According to DFT-HSE06, BaLaAuS3 (space group Cmcm) has a calculated min. direct gap of 2.71 eV and a calculated band gap including spin-orbit coupling of 2.53 eV.
At the DFT-r2SCAN level, Cr2Te4V (space group No. 12) shows a highest magnetic moment on any atom of 3.32 μB, a μ_0M_s of 0.60 T, an unsigned degree of spin polarisation at E_F of 98 % and an energy of the lowest non-ferromagnetic order relative to the ferromagnetic state of 14 meV per magnetic atom.
At the r²SCAN+rVV10 level, Ga6O14Sr5 (space group No. 14) shows an average volume per atom of 14.4 A^3/atom.
According to r²SCAN+rVV10, Bi2Se (space group No. 164) has an average volume per atom of 31.7 A^3/atom.
According to r²SCAN, against HSE06's band edges, Sn_Ta in Li5O5Ta (space group No. 12) has an acceptor ionisation energy (E_A − E_V) of 1.37 eV, a depth of the defect's deepest level from the nearer band edge of 1.37 eV, a defect PL peak position of 2.59 eV and a classical energy barrier to non-radiative capture at the defect of 1.19 eV.
According to DFT-r2SCAN, rutile-type O2Os has an elongation ratio of the Wulff shape of 1, an equilibrium crystal shape (ECS) flatness of 1.05, a relative area of the most exposed facet family in the Wulff construction of 33 %, a ⟨γ⟩_Wulff of 1.70 J/m2, a formation energy of a 5 nm nanoparticle of -0.906 eV atom⁻¹ and an ECS sphericity of 0.95.
At the HSE06 with spin-orbit coupling level, CuPt-ordered Ga0.5Al0.5As shows a calculated E_g of 1.60 eV.
At the HSE06 with spin-orbit coupling where it matters, averaged at 300 K, over all directions level, AsCuGa2Te2 (space group No. 119) shows an average effective mass of holes with the HSE06 hybrid functional of 0.36 m_0.
At the r²SCAN+rVV10 level, ordered Sr0.2Ca0.8O (space group No. 12) shows a K_0 of 113 GPa.
At the DFT-r2SCAN level, a (110)-oriented surface of B2 CuPd shows a γ_surf of 1.64 J/m2.
According to r²SCAN+rVV10, B7F56GaSn16 (space group No. 8) has an average volume per atom of 15.3 A^3/atom.
According to DFT-HSE06, CaSnO3 (space group R-3) has a calculated min. direct gap of 5.13 eV.
According to DFT-HSE06, ordered Ga0.125Al0.875N (space group No. 8) has an average volume per atom of 10.5 A^3/atom.
At the HSE06+D3 level, Bi2Te3 (space group R-3m) shows a calculated E_g of 0.63 eV. Experiment gives Bi2Te3 (R-3m) a band gap of 0.13 eV (298 K).
According to the study of doping limits (r²SCAN, against HSE06's band edges), O20Sn9Ti (space group No. 12) has an n-type doping limit below the CBM of -1.59 eV and a p-type dopability limit above the valence band edge of 0.89 eV.
According to r²SCAN+rVV10, a (221)-oriented surface of BHfRh3 (space group No. 221) has a work function φ of 4.57 eV.
At the RPBE level, a (103)-oriented surface of Ag2BaGe2 (space group No. 139) (remark: on (103), next to Ag, Ba and Ge) shows a ΔE‡(N2* dissociation, RPBE) of 3.21 eV, an E_a(N2(g) dissociative adsorption, RPBE) of 3.12 eV, a final-state energy E_FS for N2 dissociation (adjacent fragments, RPBE) of 2.40 eV and a RPBE energy of the N2 dissociation transition state relative to the gas-phase molecule and clean surface of 3.121 eV.
According to DFT-r2SCAN, the (001) surface of VW4Mo4 (space group Fmmm) has a γ_surf of 3.14 J/m2.
According to DFT-r2SCAN, Nb4CrSi3 (space group I4/mcm) has a density of 6.89 g/cm3, a formation energy with respect to competing phases of 2 meV/atom, a cohesive energy of 6.04 eV atom⁻¹ and an electronic DOS g(E_F) of 0.40 per eV per atom.
According to DFT-r2SCAN, the (110) surface of Ag16Cd7SnSi8S32 (space group Cm) has a γ_surf of 0.24 J/m2.
According to r²SCAN+rVV10, the (211) surface of Lu2IrAg (space group Fm-3m) has a work function φ of 3.50 eV.
At the HSE06+D3 level, Sb2Te2S (space group R-3m) shows an average volume per atom of 27.6 A^3/atom.
At the DFT-HSE06 level, Ir3O8Sr2 (space group No. 12) shows a calculated min. direct gap of 1.52 eV.
At the r²SCAN+rVV10 level, Ba4S5Sn (space group No. 87) shows a ΔE_f of -2.02 eV atom⁻¹.